First-principles data

We ran r2SCAN on ZrSc4O(10-1) in C2/c, No. 15 and found that its surface energy σ is 1.54 J/m². When thulium stannate in Fd-3m, No. 227 is calculated with r2SCAN, the elastic shear modulus is 107 GPa and the Young's modulus is 271 GPa.